Calculated properties

Calculations on GaAlAsSb (R3m) (+0.8% biaxial strain in the (0001) plane) with DFT (LDA) yield a strain energy E_s of 1.209 meV per atom and a half-trace of the in-plane stress tensor (compression negative) of 1.029 GPa. With PET-MAD-S 1.6 (machine-learned potential), we obtain for Ba3SrNb2O9 (P-3m1) (+1% uniaxial strain along [0001]) a strain energy E_s of 0.307 meV per atom and an axial stress under uniaxial loading (tensile positive) of 0.637 GPa. With revPBE, we obtain for SiGe3 (P-4m2) (-3% biaxial strain in the (001) plane, other dimensions held) (remark: doubtful: it includes the strain energy of another functional's geometry) a strain energy E_s of 58.84 meV per atom. With DFT-r2SCAN, we obtain for InPS4 (I-4, #82) (biaxially strained by +1.5% in the (100) plane, cell otherwise fixed) a strain energy E_s of 1.918 meV per atom and a half-trace of the in-plane stress tensor (compression negative) of 0.789 GPa. With PET-MAD-S 1.6 (machine-learned potential), we obtain for NbTaLi2O6 (R-3, #148) (ε = +3% along [11-20], all other strain components zero) a strain energy E_s of 7.589 meV per atom and an axial stress under uniaxial loading (tensile positive) of 7.582 GPa. With DFT-PBE, we obtain for MgO (Fm-3m) (-1.6% biaxial strain in the (111) plane) a strain energy E_s of 6.381 meV per atom and a half-trace of the in-plane stress tensor (compression negative) of -6.523 GPa. Calculations on ZnCd3S2Se2 (Pm, #6) (-1.5% [010] uniaxial strain) with Stillinger-Weber (force field) yield a strain energy E_s of 1.664 meV per atom and an axial stress under uniaxial loading (tensile positive) of -1.435 GPa. With DFT-PBEsol, we obtain for Si4GeC3 (P-43m) (+3% biaxial strain in the (001) plane) a strain energy E_s of 18.99 meV per atom and a half-trace of the in-plane stress tensor (compression negative) of 8.128 GPa. Calculations on SiGe (Ama2, #40) (-1% [010] uniaxial strain) with GFN1-xTB (tight binding) yield a strain energy E_s of 0.558 meV per atom and an axial stress under uniaxial loading (tensile positive) of -0.764 GPa. Calculations on GaTlSe2 (I222, #23) (ε = +3% along [010], all other strain components zero) with PET-OMat-S (machine-learned potential) yield a strain energy E_s of 2.658 meV per atom and an axial stress under uniaxial loading (tensile positive) of 0.980 GPa. Calculations on Al2InScN4 (Pm, #6) (+0.5% equibiaxial strain in (100)) with SevenNet-l3i5+D3(BJ) (machine-learned potential) yield a strain energy E_s of 0.538 meV per atom and a half-trace of the in-plane stress tensor (compression negative) of 1.380 GPa. With DFT (LDA), we obtain for SiO2 (C2, #5) (+2% equibiaxial strain in (001)) a strain energy E_s of 4.266 meV per atom and a half-trace of the in-plane stress tensor (compression negative) of 2.080 GPa.